DFT results

Formula; Space group; System; Method; Result
Mo; Im-3m; B-F pair (interstitial B and F off-centre on a vacant Mo site), 108-site supercell, 3.09 Å apart, sharing 2 host neighbours, B beside 6 Mo, F beside 5 Mo; r²SCAN; "excess relaxation volume of the pair over the two separated defects combined 0.3 Å³; largest shift in position of any host atom 0.44 Å; Bader charge on B -1.01 e; minimum B-Mo distance 1.98 Å; Bader charge on F -0.80 e; minimum F-Mo distance 2.19 Å"
Ru; P6_3/mmc; Si on one Ru site paired with F displaced from the center of a second, vacant Ru site, cell with 96 lattice sites, actual separation 3.23 Å, nominal site separation 2.65 Å, no bridging host atom, F 3-fold coordinated to Ru; r²SCAN; "excess relaxation volume of the pair over the two separated defects combined -0.1 Å³; largest shift in position of any host atom 0.06 Å; Bader charge on Si 0.30 e; minimum Si-Ru distance 2.63 Å; off-centre shift of silicon relative to its lattice site 0.01 Å; Bader charge on F -0.68 e"
Cu; Fm-3m; substitutional Mn-Ti pair (both on Cu sites), supercell of 108 sites, pair distance 4.40 Å, ideal sites 4.37 Å apart, 2 shared host neighbours; r²SCAN; "excess relaxation volume of the pair over the two separated defects combined -0.2 Å³; largest shift in position of any host atom 0.05 Å; Bader charge on Mn 0.72 e; minimum Mn-Cu distance 2.55 Å; off-centre shift of manganese relative to its lattice site 0.02 Å; Bader charge on Ti 1.38 e"
Al2Cu; I4/mcm; Mn_Cu-F_i pair, θ-phase, 96 lattice sites per supercell, pair distance 4.59 Å, sharing no host neighbours, F sitting next to 2 Al atoms; r²SCAN; "excess relaxation volume of the pair over the two separated defects combined 0.1 Å³; largest shift in position of any host atom 0.44 Å; minimum Mn-Cu distance 2.41 Å; off-centre shift of manganese relative to its lattice site 0.02 Å; minimum F-Al distance 1.77 Å"